Computed values

According to r2SCAN meta-GGA, Rh2Pt (space group Immm) has a PDOS(EF) of rhodium 4d orbitals per eV per atom of Rh of 1.68 and a PDOS(EF) of platinum 5d orbitals per eV per atom of Pt of 1.05.

According to r2SCAN meta-GGA, CaRuPF (space group P4/nmm) has a PDOS(EF) of calcium 3d orbitals per eV per atom of Ca of 0.098, a PDOS(EF) of ruthenium 4d orbitals per eV per atom of Ru of 0.60, a PDOS(EF) of phosphorus 3p orbitals per eV per atom of P of 0.24 and a PDOS(EF) of fluorine 2p orbitals per eV per atom of F of 0.008.

At the r2SCAN meta-GGA level, La6N2Se3S (space group C2/m) shows a PDOS(EF) of lanthanum 5d orbitals per eV per atom of La of 0.62, a PDOS(EF) of lanthanum 4f orbitals per eV per atom of La of 0.11, a PDOS(EF) of nitrogen 2p orbitals per eV per atom of N of 0.054, a PDOS(EF) of selenium 4p orbitals per eV per atom of Se of 0.062 and a PDOS(EF) of sulfur 3p orbitals per eV per atom of S of 0.050.

At the r2SCAN meta-GGA level, Fe4Pd5Pt2 (space group C2/m) shows a PDOS(EF) of iron 3d orbitals per eV per atom of Fe of 0.72, a PDOS(EF) of palladium 4d orbitals per eV per atom of Pd of 0.33 and a PDOS(EF) of platinum 5d orbitals per eV per atom of Pt of 0.31.

At the r2SCAN meta-GGA level, Y4Au3Si (space group Pmm2) shows a PDOS(EF) of yttrium 4d orbitals per eV per atom of Y of 0.73, a PDOS(EF) of gold 5d orbitals per eV per atom of Au of 0.044 and a PDOS(EF) of silicon 3p orbitals per eV per atom of Si of 0.23.

At the r2SCAN meta-GGA level, RhIr (space group C2/m) shows a PDOS(EF) of rhodium 4d orbitals per eV per atom of Rh of 1.00 and a PDOS(EF) of iridium 5d orbitals per eV per atom of Ir of 0.78.

At the r2SCAN meta-GGA level, Zr2Au3Zn3 (space group R3m) shows a PDOS(EF) of zirconium 4d orbitals per eV per atom of Zr of 0.47, a PDOS(EF) of gold 5d orbitals per eV per atom of Au of 0.050 and a PDOS(EF) of zinc 3d orbitals per eV per atom of Zn of 0.005.

At the r2SCAN meta-GGA level, LuMn2Si2 (space group I4/mmm) shows a PDOS(EF) of lutetium 5d orbitals per eV per atom of Lu of 0.29, a PDOS(EF) of lutetium 4f orbitals per eV per atom of Lu of 0.003, a PDOS(EF) of manganese 3d orbitals per eV per atom of Mn of 0.59 and a PDOS(EF) of silicon 3p orbitals per eV per atom of Si of 0.10.

According to r2SCAN meta-GGA, Ba2SrAg3 (space group P4/mmm) has a PDOS(EF) of barium 5d orbitals per eV per atom of Ba of 1.32, a PDOS(EF) of strontium 4d orbitals per eV per atom of Sr of 1.04 and a PDOS(EF) of silver 4d orbitals per eV per atom of Ag of 0.038.

According to r2SCAN meta-GGA, Zr4In2CN (space group P-3m1) has a PDOS(EF) of zirconium 4d orbitals per eV per atom of Zr of 0.55, a PDOS(EF) of indium 5s orbitals per eV per atom of In of 0.017, a PDOS(EF) of indium 5p orbitals per eV per atom of In of 0.15, a PDOS(EF) of carbon 2p orbitals per eV per atom of C of 0.031 and a PDOS(EF) of nitrogen 2p orbitals per eV per atom of N of 0.030.

According to r2SCAN meta-GGA, Hf2Co (space group Pnma) has a PDOS(EF) of hafnium 5d orbitals per eV per atom of Hf of 0.63 and a PDOS(EF) of cobalt 3d orbitals per eV per atom of Co of 0.54.

According to r2SCAN meta-GGA, HfMn6GaGe5 (space group P6mm) has a PDOS(EF) of hafnium 5d orbitals per eV per atom of Hf of 0.40, a PDOS(EF) of manganese 3d orbitals per eV per atom of Mn of 0.44, a PDOS(EF) of gallium 4s orbitals per eV per atom of Ga of 0.018, a PDOS(EF) of gallium 4p orbitals per eV per atom of Ga of 0.17, a PDOS(EF) of germanium 4s orbitals per eV per atom of Ge of 0.008 and a PDOS(EF) of germanium 4p orbitals per eV per atom of Ge of 0.12.

At the r2SCAN meta-GGA level, PrFeSb3 (space group Pbcm) shows a PDOS(EF) of praseodymium 5d orbitals per eV per atom of Pr of 0.24, a PDOS(EF) of iron 3d orbitals per eV per atom of Fe of 0.77, a PDOS(EF) of antimony 5s orbitals per eV per atom of Sb of 0.029 and a PDOS(EF) of antimony 5p orbitals per eV per atom of Sb of 0.23.

According to r2SCAN meta-GGA, BaAg3In4 (space group P4/mmm) has a PDOS(EF) of barium 5d orbitals per eV per atom of Ba of 0.58, a PDOS(EF) of silver 4d orbitals per eV per atom of Ag of 0.052, a PDOS(EF) of indium 5s orbitals per eV per atom of In of 0.073 and a PDOS(EF) of indium 5p orbitals per eV per atom of In of 0.49.

At the r2SCAN meta-GGA level, Ca2IrO4 (space group I4_1/acd) shows a PDOS(EF) of calcium 3d orbitals per eV per atom of Ca of 0.030, a PDOS(EF) of iridium 5d orbitals per eV per atom of Ir of 1.32 and a PDOS(EF) of oxygen 2p orbitals per eV per atom of O of 0.19.

At the r2SCAN meta-GGA level, CePuMg2Hg4 (space group R-3m) shows a PDOS(EF) of cerium 5d orbitals per eV per atom of Ce of 0.60, a PDOS(EF) of cerium 4f orbitals per eV per atom of Ce of 0.42, a PDOS(EF) of plutonium 6d orbitals per eV per atom of Pu of 0.48, a PDOS(EF) of plutonium 5f orbitals per eV per atom of Pu of 2.49 and a PDOS(EF) of mercury 5d orbitals per eV per atom of Hg of 0.017.

According to r2SCAN meta-GGA, MgHf2Rh4Zn (space group R-3m) has a PDOS(EF) of hafnium 5d orbitals per eV per atom of Hf of 0.28, a PDOS(EF) of rhodium 4d orbitals per eV per atom of Rh of 0.11 and a PDOS(EF) of zinc 3d orbitals per eV per atom of Zn of 0.004.

At the r2SCAN meta-GGA level, HfZrZnAl (space group I-4m2) shows a PDOS(EF) of hafnium 5d orbitals per eV per atom of Hf of 1.06, a PDOS(EF) of zirconium 4d orbitals per eV per atom of Zr of 1.26, a PDOS(EF) of zinc 3d orbitals per eV per atom of Zn of 0.016 and a PDOS(EF) of aluminum 3p orbitals per eV per atom of Al of 0.26.

According to r2SCAN meta-GGA, Ni4RhAl5 (space group P4/mmm) has a PDOS(EF) of nickel 3d orbitals per eV per atom of Ni of 0.46, a PDOS(EF) of rhodium 4d orbitals per eV per atom of Rh of 0.34 and a PDOS(EF) of aluminum 3p orbitals per eV per atom of Al of 0.22.

According to r2SCAN meta-GGA, ScS (space group P63/mmc) has a PDOS(EF) of scandium 3d orbitals per eV per atom of Sc of 0.92 and a PDOS(EF) of sulfur 3p orbitals per eV per atom of S of 0.037.

According to r2SCAN meta-GGA, Nb2MnSi2 (space group P4/mbm) has a PDOS(EF) of niobium 4d orbitals per eV per atom of Nb of 0.61, a PDOS(EF) of manganese 3d orbitals per eV per atom of Mn of 0.41 and a PDOS(EF) of silicon 3p orbitals per eV per atom of Si of 0.083.

According to r2SCAN meta-GGA, Cu5Ge (space group Cmmm) has a PDOS(EF) of copper 3d orbitals per eV per atom of Cu of 0.10, a PDOS(EF) of germanium 4s orbitals per eV per atom of Ge of 0.069 and a PDOS(EF) of germanium 4p orbitals per eV per atom of Ge of 0.54.

At the r2SCAN meta-GGA level, CaUSbO2 (space group I4mm) shows a PDOS(EF) of calcium 3d orbitals per eV per atom of Ca of 0.051, a PDOS(EF) of uranium 6d orbitals per eV per atom of U of 0.085, a PDOS(EF) of uranium 5f orbitals per eV per atom of U of 0.78, a PDOS(EF) of antimony 5s orbitals per eV per atom of Sb of 0.025, a PDOS(EF) of antimony 5p orbitals per eV per atom of Sb of 0.45 and a PDOS(EF) of oxygen 2p orbitals per eV per atom of O of 0.024.

At the r2SCAN meta-GGA level, CaCuAl (space group Pnma) shows a PDOS(EF) of calcium 3d orbitals per eV per atom of Ca of 0.25, a PDOS(EF) of copper 3d orbitals per eV per atom of Cu of 0.054 and a PDOS(EF) of aluminum 3p orbitals per eV per atom of Al of 0.41.